First-principles data

formula  space group  method  electron-phonon resistivity at 300 K [micro-ohm cm]
N4OTi8  P-4m2  r²SCAN  86